First-principles data

According to HSE06@PBE, wurtzite SiGe in P63mc has a calculated E_gap of 0.94 eV. As measured, Si0.5Ge0.5 (alloy, amorphous) has an optical gap of 1.45 eV (film, hydrogenated a-Si,Ge:H, about 50 at.% Ge, glow discharge, Tauc plot).